Computed values

crystal; symmetry; functional; E(VB) − E(VB−1) [eV]
As1 Ca1 Cs1 O4; P2_1/m, monoclinic; r2SCAN meta-GGA; 0.08
B2 Ca3 N4; Pnnm, orthorhombic; r2SCAN meta-GGA; 0.03